compound, system, method, remark, resistivity at 0 K [μΩ cm]
Al2La in the amorphous state, "melt-quench model, fixed atomic positions", LDA + Kubo-Greenwood on PBEsol geometries, the same calculation in r2SCAN missed its lab check on glasses; a learned potential made the glass, 160